formula  space group  functional  electronic density of states near the Fermi level (within about 0.2 eV) [states/eV per atom]
tungsten molybdenum silicide W2MoSi6  Fmmm  BLYP  0.076